Calculated properties

PdFeHf₂P₂ [P4̄m2] | r2SCAN | elastic Debye temperature 340.1 K
BaTiP2 [R-3m], on the lattice of BaHfP2 | r2SCAN | elastic Debye temperature 334.5 K